DFT results

## MgLa2Zn4In3 (C222), Cd substituting for In (4-fold site), 1 in 9
DFT (PBEsol) results
electronic density of states near the Fermi level (within about 0.4 eV): 0.438 states/eV per atom

## CaRuBN (P4/nmm)
r2SCAN+rVV10 results
electronic density of states near the Fermi level (within about 0.4 eV): 0.472 states/eV per atom

## In8N5P3 (Pm), neutral Cu interstitial, 32-atom cell
DFT (r2SCAN) results
electronic density of states near the Fermi level (within about 0.4 eV): 0.086 states/eV per atom

## SrMg5Y4 (P4/mmm, No. 123)
DFT-LDA results
electronic density of states near the Fermi level (within about 0.4 eV): 1.046 states/eV per atom

## Ba4SbS2 (P21/m)
DFT-LDA results
electronic density of states near the Fermi level (within about 0.4 eV): 0.538 states/eV per atom

## Y6GaTe5 (C2/m, No. 12)
MS1 results
electronic density of states near the Fermi level (within about 0.4 eV): 0.422 states/eV per atom

## IrO2 (P42/mnm, No. 136)
r2SCAN+SOC results
electronic density of states near the Fermi level (within about 0.4 eV): 0.438 states/eV per atom

## WNiP (P31m, No. 157), point defect S_P (3-fold site), 1 in 9
DFT (PBEsol) results
electronic density of states near the Fermi level (within about 0.4 eV): 0.597 states/eV per atom

## Mn4Fe2Pt2PdNi (I4mm)
N12 results
electronic density of states near the Fermi level (within about 0.4 eV): 1.030 states/eV per atom
spin polarization P close to the Fermi level: -8.80 %
highest spin magnetic moment among all atomic sites: 3.588 μ_B

## Au7Zn (Fm-3m, No. 225), point defect Li_Zn, 1 in 4
WC results
electronic density of states near the Fermi level (within about 0.4 eV): 0.301 states/eV per atom

## Y2NiZn7 (P-4m2, No. 115)
r2SCAN+rVV10 results
electronic density of states near the Fermi level (within about 0.4 eV): 0.551 states/eV per atom

## ordered In0.5Ga0.5P0.75Sb0.25 (Cm, No. 8)
DFT (r2SCAN) results
electronic density of states near the Fermi level (within about 0.4 eV): 0.029 states/eV per atom

## Mo3Se3I (R-3, No. 148), point defect Se_I^{×}, 28-atom cell
DFT-LDA results
electronic density of states near the Fermi level (within about 0.4 eV): 0.553 states/eV per atom

## Fe3Co2 (I4/mmm, No. 139), point defect V_Fe^{×} (next to 4 Co and 4 Fe), 25-atom cell
DFT (PBEsol) results
electronic density of states near the Fermi level (within about 0.4 eV): 0.705 states/eV per atom
spin polarization P close to the Fermi level: -40.59 %
net spin magnetisation per cell: 53.76 μ_B
highest spin magnetic moment among all atomic sites: 2.723 μ_B

## ScTiNi4Al2 (P4/mmm, No. 123)
r2SCAN+SOC results
electronic density of states near the Fermi level (within about 0.4 eV): 0.644 states/eV per atom

## TiAg2Cu3Al4 (Cm, No. 8), point defect Cd_Ag (13-fold site), 1 in 6
hybrid DFT (HSE06) results
electronic density of states near the Fermi level (within about 0.4 eV): 0.351 states/eV per atom

## Sc5Ga2Si (Fmmm, No. 69), point defect Ga_Sc^{×} (14-fold site), 32-atom cell
hybrid DFT (HSE06) results
electronic density of states near the Fermi level (within about 0.4 eV): 0.628 states/eV per atom

## La2PdSi3 (Fmmm, No. 69), point defect V_La^{×} (next to 4 Pd and 8 Si), 24-atom cell
TM results
electronic density of states near the Fermi level (within about 0.4 eV): 0.397 states/eV per atom

## Ba2Pd4ZnAs3 (P-4m2, No. 115), point defect Pt_Pd (site 2 of 3), 1 in 16
DFT (PBEsol) results
remark: doubtful: the cells may differ in a second way, such as a distortion that only some of them made, so their differences needn't come from the stated change
electronic density of states near the Fermi level (within about 0.4 eV): 0.474 states/eV per atom

## CaCu2O3 (Pmmn), Ni substituting for Ca, 1 in 8
hybrid DFT (HSE06) results
remark: doubtful: the cells may be in different spin or electronic states, so their differences needn't come from the stated change
electronic density of states near the Fermi level (within about 0.4 eV): 0.000 states/eV per atom

## rock-salt UAs
DFT (r2SCAN) results
electronic density of states near the Fermi level (within about 0.4 eV): 1.463 states/eV per atom
spin polarization P close to the Fermi level: 69.24 %
highest spin magnetic moment among all atomic sites: 2.320 μ_B
experiment: ordered moment = 1.89 μB (for U)

## YNi2Zn3 (P6/mmm)
optB88-vdW results
electronic density of states near the Fermi level (within about 0.4 eV): 0.593 states/eV per atom

## MoN (P63/mmc, No. 194), point defect K_Mo (site 1 of 2), 1 in 16
DFT-LDA results
electronic density of states near the Fermi level (within about 0.4 eV): 0.396 states/eV per atom

## ordered WVS2.5Te1.5 (Pm, No. 6), point defect W_V^{×} (5-fold site), 24-atom cell
EV93 results
electronic density of states near the Fermi level (within about 0.4 eV): 0.451 states/eV per atom

## Au5AgSi (P4/mmm, No. 123), point defect V_Si^{×}, 28-atom cell
TM results
electronic density of states near the Fermi level (within about 0.4 eV): 0.294 states/eV per atom

## Cu2CdGeSe2Te2 (Fmm2, No. 42)
rSCAN results
electronic density of states near the Fermi level (within about 0.4 eV): 0.097 states/eV per atom

## TaWSe3Te (P3m1, No. 156)
hybrid DFT (HSE06) results
electronic density of states near the Fermi level (within about 0.4 eV): 0.329 states/eV per atom

## HfRh2Ga (P4/mmm, No. 123), point defect Pd_Rh, 1 in 16
hybrid DFT (HSE06) results
electronic density of states near the Fermi level (within about 0.4 eV): 0.376 states/eV per atom

## Ta3V3Rh2 (R32, No. 155), point defect Ta_Rh^{×}, 32-atom cell
r2SCAN+SOC results
electronic density of states near the Fermi level (within about 0.4 eV): 0.801 states/eV per atom

## YIrAl4Si2 (P4/mmm, No. 123), point defect Ag_Ir, 1 in 4
MS-PBEl results
electronic density of states near the Fermi level (within about 0.4 eV): 0.322 states/eV per atom

## Rh2CoAl4 (P4/mmm, No. 123), point defect Ag_Rh (site 1 of 2), 1 in 8
DFT (PBEsol) results
electronic density of states near the Fermi level (within about 0.4 eV): 0.505 states/eV per atom

## Ba4SrGaAl5 (P-6m2, No. 187), point defect V_Ga^{×}, 44-atom cell
DFT (PBEsol) results
electronic density of states near the Fermi level (within about 0.4 eV): 0.630 states/eV per atom